{"compound": "CaF2-type platinum dialuminide", "method": "vdW-DF-cx", "lowest optical phonon frequency at Γ (imaginary shown as negative) [1/cm]": 238.1}
{"compound": "Y2BiO2", "space_group": "I4/mmm, #139", "system": "uniaxially strained by +4.5% along [100]", "method": "DFT (PBEsol)", "lowest optical phonon frequency at Γ (imaginary shown as negative) [1/cm]": 58.11}
{"compound": "CdHg5Te6", "space_group": "P3m1, #156", "system": "uniaxially strained by +0.8% along [0001]", "method": "DFT (PBEsol)", "lowest optical phonon frequency at Γ (imaginary shown as negative) [1/cm]": 15.05}
{"compound": "Ba2Ag2S2Se", "space_group": "C2/m, #12", "method": "DFT (PBEsol)", "lowest optical phonon frequency at Γ (imaginary shown as negative) [1/cm]": 54.67}
{"compound": "MgZr2Ga", "space_group": "P4/mmm, #123", "method": "SG4", "lowest optical phonon frequency at Γ (imaginary shown as negative) [1/cm]": 149.3}
{"compound": "CsK2RbAu2P2", "space_group": "Pm", "system": "+1% biaxial strain in the (001) plane", "method": "HSE06 hybrid DFT", "lowest optical phonon frequency at Γ (imaginary shown as negative) [1/cm]": 28.43}
{"compound": "CdRhNiIn", "space_group": "F-43m, #216", "method": "r2SCAN meta-GGA", "lowest optical phonon frequency at Γ (imaginary shown as negative) [1/cm]": 131.2}
{"compound": "BaCd2PtSi", "space_group": "I4mm, #107", "method": "DFT (PBEsol)", "lowest optical phonon frequency at Γ (imaginary shown as negative) [1/cm]": 71.43, "phonon-induced electrical resistivity parallel to the basal plane at room temperature [μΩ-cm]": 32.34, "c-axis ρ_e-ph at room temperature [μΩ-cm]": 14.70, "EPC constant λ": 0.370, "300 K electron mean free path [nm]": 9.010}
{"compound": "Ca2HfZrSbP3", "space_group": "Pm, #6", "method": "DFT (PBEsol)", "lowest optical phonon frequency at Γ (imaginary shown as negative) [1/cm]": 82.96}
{"compound": "ScRh2NiB", "space_group": "P4/mmm", "system": "+3% biaxial strain in the (110) plane", "method": "r2SCAN meta-GGA", "lowest optical phonon frequency at Γ (imaginary shown as negative) [1/cm]": 84.54}
{"compound": "Cu2AlBSe4", "space_group": "I-4, #82", "system": "uniaxially strained by -1.5% along [001]", "method": "PET-MAD-S 1.6 (machine-learned potential)", "lowest optical phonon frequency at Γ (imaginary shown as negative) [1/cm]": 67.68}
{"compound": "A15 V3Sn", "method": "PET-MAD-S 1.6 (machine-learned potential)", "lowest optical phonon frequency at Γ (imaginary shown as negative) [1/cm]": 79.11}
{"compound": "sodium peroxide", "space_group": "P-6m2, #187", "method": "r2SCAN meta-GGA", "lowest optical phonon frequency at Γ (imaginary shown as negative) [1/cm]": 165.6, "lattice thermal conductivity (κ_xx + κ_yy + κ_zz)/3 at room temperature [W m⁻¹ K⁻¹]": 4.128, "lattice thermal conductivity κ_⊥ (normal to c) at room temperature [W m⁻¹ K⁻¹]": 4.389, "c-axis component of the lattice thermal conductivity tensor at room temperature [W m⁻¹ K⁻¹]": 3.605, "orientation-averaged phonon thermal conductivity at room temperature for isotopically pure material [W m⁻¹ K⁻¹]": 4.129}
{"compound": "NaScBi2O6", "space_group": "R3, #146", "system": "+3% biaxial strain in (0001), no Poisson relaxation", "method": "r2SCAN+D3(BJ)", "lowest optical phonon frequency at Γ (imaginary shown as negative) [1/cm]": 98.93}
{"compound": "BeZnSeTe", "space_group": "R3m, #160", "system": "uniaxially strained by +3% along [1-100]", "method": "DFT (PBEsol)", "lowest optical phonon frequency at Γ (imaginary shown as negative) [1/cm]": 59.94}
{"compound": "In3GaSe2S2", "space_group": "R3m, #160", "system": "uniaxially strained by +1.5% along [11-20]", "method": "HSE06+D3(BJ)", "lowest optical phonon frequency at Γ (imaginary shown as negative) [1/cm]": 22.82}
{"compound": "titanium dioxide-B", "system": "+1.5% shear deformation between [001] and [010]", "method": "r2SCAN meta-GGA", "lowest optical phonon frequency at Γ (imaginary shown as negative) [1/cm]": 126.3, "mean electronic dielectric constant ε_∞": 5.534, "n_avg (long-wavelength limit, mean over directions)": 2.352, "measured": "unstrained TiO2 (phase not stated): refractive index = 2.56; unstrained TiO2 (rutile, P42/mnm): electronic permittivity = 7"}
{"compound": "Ra2AuInO4", "space_group": "P4/mmm", "system": "-0.75% biaxial strain in the (110) plane", "method": "r2SCAN meta-GGA", "lowest optical phonon frequency at Γ (imaginary shown as negative) [1/cm]": 58.54}
{"compound": "Ti3Sn", "space_group": "Pm-3n, #223", "method": "DFT (PBEsol)", "lowest optical phonon frequency at Γ (imaginary shown as negative) [1/cm]": 93.12}
{"compound": "TiAs", "space_group": "P-6m2", "method": "DFT-LDA", "lowest optical phonon frequency at Γ (imaginary shown as negative) [1/cm]": 266.7}
{"compound": "2H-YCuO2", "space_group": "P63/mmc", "method": "r2SCAN meta-GGA", "lowest optical phonon frequency at Γ (imaginary shown as negative) [1/cm]": 37.04, "lattice thermal conductivity (κ_xx + κ_yy + κ_zz)/3 at room temperature [W m⁻¹ K⁻¹]": 22.77, "lattice thermal conductivity κ_⊥ (normal to c) at room temperature [W m⁻¹ K⁻¹]": 19.49, "c-axis component of the lattice thermal conductivity tensor at room temperature [W m⁻¹ K⁻¹]": 29.35, "orientation-averaged phonon thermal conductivity at room temperature for isotopically pure material [W m⁻¹ K⁻¹]": 23.16}
{"compound": "V8Au", "space_group": "I4/mmm, #139", "system": "-2% (001) biaxial strain", "method": "DFT (PBEsol)", "lowest optical phonon frequency at Γ (imaginary shown as negative) [1/cm]": 128.2}
{"compound": "SbS", "space_group": "P-3m1, #164", "method": "DFT-LDA", "remark": "doubtful: it relaxed to a cell whose proportions differ from the given one's by over 8%", "lowest optical phonon frequency at Γ (imaginary shown as negative) [1/cm]": 31.44}
{"compound": "Li2HgSiSe2Te2", "space_group": "Fmm2, #42", "method": "DFT (PBEsol)", "lowest optical phonon frequency at Γ (imaginary shown as negative) [1/cm]": 25.02}